At the r2SCAN+rVV10 level, GaAlSbAs in R3m shows a mean phonon frequency (Ga) of 159 cm-1, a mean phonon frequency (Al) of 307 cm-1, a mean phonon frequency (Sb) of 127 cm-1 and a mean phonon frequency (As) of 168 cm-1.

At the r2SCAN+rVV10 level, RbBi2 in Fd-3m (remark: without LO-TO splitting) shows a top optical phonon of 81 cm⁻¹.

At the r2SCAN meta-GGA level, Ta3AsP6O24 in R3 (remark: signs depend on the cell's orientation) shows an ions' part of the Pockels coefficient (r33) of -6.26 pm/V, an ions' part of the Pockels coefficient (r13) of -4.16 pm/V, an ions' part of the Pockels coefficient (r51) of -3.70 pm/V, an ions' part of the Pockels coefficient (r11) of -2.64 pm/V, an ions' part of the Pockels coefficient (r41) of 2.08 pm/V and an ions' part of the Pockels coefficient (r22) of -1.30 pm/V.

According to r2SCAN meta-GGA, Ag2CdGeS4 in Pna21 has a highest polar longitudinal frequency of 399 cm-1.

At the r2SCAN+U level, Mn3Nb6O11 in P-3m1 shows a vibrational free energy (50 K) of 63 meV/atom, a vibrational free energy (100 K) of 62 meV/atom, a vibrational free energy (200 K) of 54 meV/atom, a vibrational free energy (298 K) of 39 meV/atom, a vibrational free energy (600 K) of -45 meV/atom and a vibrational free energy (1000 K) of -213 meV/atom.

At the r2SCAN meta-GGA level, MgZn2S3 in Imm2 shows a strongest infrared line of 293 cm-1, a strongest infrared line's intensity of 412 km/mol, a total infrared intensity of 1864 km/mol and a highest polar longitudinal frequency of 404 cm-1.

At the r2SCAN+rVV10 level, Mg2CdSeS2 in Cmc21 (300 K) shows a frequency below which heat is carried (50%) of 34 cm-1 and a frequency below which heat is carried (90%) of 136 cm-1.

At the r2SCAN+U level, low-temperature 2H-BaMnO3 (600 K) shows a median speed (heat carriers along the worst direction) of 1.8 km/s and a median lifetime (heat carriers along the worst direction) of 2.2 ps.